Computed values

Th3Be2Ge3H in P-62m, hexagonal by r2SCAN => ρ(300 K) for 8 nm × 8 nm wire from r2SCAN 87.2 μΩ·cm
sodium zinc orthosilicate (Na2ZnSiO4) in Pc, monoclinic by r2SCAN+rVV10 => calculated bandgap 3.84 eV